DFT results

formula & space group & system & functional & remark & result \\
\hline
tantalum mononitride (TaN) & P-62m & interstitial Al diffusion & RPBE on r²SCAN geometries & not checked against measurements; a lower path may be missing & migration energy along [001] 1.85 eV; migration energy for three-dimensional diffusion 2.06 eV \\
TS1 structure for attack of HCl on In(OH)$_2$(H$_2$O)-AsH$_2$ (a molecular model of InAs) leading to In–As cleavage in water & - & 3 further explicit waters, etchant at 1 mol/L, its parts already together, a path on which the metal first binds the new group; at this point: In-Cl forms and In-O breaks & B3LYP-D4/C-PCM & - & In–As_LG distance (LG: leaving group) 2.588 Å; imaginary-mode frequency ν$_i$ (magnitude) 48 cm⁻¹; forming In–Cl bond distance 3.055 Å; angle between the forming bond and the leaving-group bond 95 ° \\
free-standing (001) slab of tetragonal (P42/nmc) Hf$_{0.5}$Zr$_{0.5}$O$_2$ with 8 cation layers & - & 3.6 x 3.6 x 5.2 Å reference cell for hkl, interleaved Hf and Zr planes, top and bottom surfaces each with 2 H$_2$O adsorbed per 26 Å² cell & HSE06 on r²SCAN+rVV10 geometries & not checked against measurements; it may have no barrier to the lower form; sensitive to the arrangement of H; only metastable & magnitude of the vacuum-level step across the film 0.86 eV; shift in bulk-based ionization potential from the bare-slab value (averaged over both surfaces) -2.48 eV \\
reaction Ir(acac)(CO)2* → Ir(acac)(CO)* + CO* on Ir(211) precovered with 1.6 acac per nm² & - & 1.82 nm² cell, acac: acetylacetonate & r²SCAN+rVV10//rev-vdW-DF2 & the same calculation in rev-vdW-DF2 missed its lab check on clean surfaces' barriers; the layer has a lower arrangement that the search missed; the layer rearranges into a higher form than its reference, and a lower one may exist; the search may have missed a lower arrangement of the layer & apparent activation energy relative to the gas-phase reactant -4.07 eV; transition-state energy relative to that on the clean surface, both referenced to the gas phase 1.02 eV \\
bare monoclinic HfO2(-111) & - & C atom (in C2H5; bonded to 2 H and C, and to Hf of the surface) of the adsorbed product of the step GaEt3 → GaEt2* + Et*, coverage 0.76 per nm² & r²SCAN+rVV10 & the product may have lower forms & shortest C–H bond length 1.09 Å; length of the longest carbon–hydrogen bond 1.10 Å; r(C-C) 1.53 Å; C–Hf bond length to the surface 2.26 Å; Δz above the uppermost heavy atom of the adsorbate-free surface 1.4 Å \\
adsorbed Bi cluster of size n = 5 on Rh(111) & - & before reaction with the surface & GGA-PBEsol & the same calculation in r2SCAN+rVV10 missed its lab check; a larger cell may hold a lower, longer shape & E(heaped or upright) − E(flat-lying) 2.92 eV \\
tantalum trialuminide (TaAl$_3$) & I4/mmm & D022 structure, [101] tensile loading, all other stress components relaxed to zero & r²SCAN & - & tensile Cauchy stress σ at a strain of 1% 2.69 GPa; tensile Cauchy stress σ at a strain of 2.5% 6.37 GPa; tensile Cauchy stress σ at a strain of 5% 11.6 GPa; tensile Cauchy stress σ at a strain of 7.5% 15.7 GPa; tensile Cauchy stress σ at a strain of 10% 18.6 GPa; tensile Cauchy stress σ at a strain of 12.5% 20.5 GPa \\
aqueous Si-N bond scission in Si(SiH$_3$)$_2$(NH$_2$)-NHSiH$_3$, a silicon-rich nitride cluster, by H$_3$PO$_4$ & - & explicit solvation by 3 further H2O, 1 mol dm⁻³ etchant, by an associative mechanism & PBE0-D3(BJ)/SMD//B3LYP-D4 & this method missed its lab check; the change with temperature is unreliable; rough, as its top isn't a saddle; ωB97M-V's Si-N barriers are far below those from measured etch rates & log10 of the per-bond transition state theory rate in s⁻¹ at 80 °C in 1 M etchant 8.8; log10 of the per-bond transition state theory rate in s⁻¹ at 160 °C in 1 M etchant 7.8 \\
clean GaSb(110) & - & etch step SF4(g) → F (on 1 Ga) + SF3 (on 1 Sb) (SF4 breaking its S-F bond), lateral cell size: 1.58 nm² & RPBE//r²SCAN+rVV10 & not checked against measurements & energy of reaction (infinitely separated reactants to product) -0.01 eV \\
a-Ga-Zn-O (cation ratio Ga:Zn = 1:5) & - & O atom (bonded to 4 Zn; 3.15 Å from the defect) at interstitial H (charge +1; as a hydroxyl; nearest metals Zn at 2.3 Å, Zn at 2.5 Å, Zn at 2.5 Å, Zn at 2.6 Å and Zn at 2.7 Å) & r²SCAN & not checked against measurements; a learned potential made the glass; without the cell's charged background, about 0.2 eV higher per unit of positive charge; with the core hole its sign may differ & initial-state ΔBE(O 1s) vs. the O mean in the defect-free film 0.01 eV; initial-state chemical shift of the O 1s XPS binding energy from the same atom's defect-free value 0.12 eV \\
cubic Y2O3 & Ia-3 & Co on Y's site, on the Y site with 6 O neighbours at a mean 2.28 Å, net spin 4 μB at charge 0 and 3 μB at charge -1 & DD-r²SCAN & such values missed their lab check & vertical emission energy for radiative capture of an electron by the defect in charge state 0 2.84 eV; E$_{abs}$ for electron photoemission to the conduction band from q = -1 (vertical) 5.37 eV \\
CH$_3$CH$_2$CH* → CH$_3$CH$_2$C* + H*, Al/Cu-terminated θ-CuAl$_2$(101) & - & - & r²SCAN+rVV10//rev-vdW-DF2 & not checked against measurements & reaction energy for separately adsorbed reactants and products 0.33 eV \\